Computed values

Tl3BiSe3 (R3m, #160) by DFT-r2SCAN => hole mass (harmonic mean over directions) 0.438 m_e